Computed values

DFT-HSE06 run on In2GaAs3 (P3m1) finished: calculated E_g (direct) = 0.392 eV